Within PBEsol, the band of the bend of OH bonded to Si (the highest in wavenumber of 3 such; one mode per cell) at the reacting site after the step O-H* + RuCpEt(CO)2 → O-Ru(C5H5)(CO)2* + C2H6 on hydroxylated (101) face of α-cristobalite SiO2 with 4.9 OH nm⁻² present as single silanols (1.6 nm² cell) (remark: such values missed their lab check in r2SCAN+rVV10; the product may have lower forms) is found to have a harmonic wavenumber of 1099 cm-1.